Computed values

Within r2SCAN, AlB2P3O12 (C2, no. 5) is found to have a static dielectric constant κ of 5.3.